According to r2SCAN, Dy₅Ge₃C (P6₃/mcm) has an average Dy Bader charge of 1.53 e, an average Ge Bader charge of -1.88 e and an average C Bader charge of -2.03 e. At the r2SCAN level, Pd₁₄YSb (P4/mmm) shows an average Y Bader charge of 1.72 e, an average Pd Bader charge of -0.17 e and an average Sb Bader charge of 0.66 e.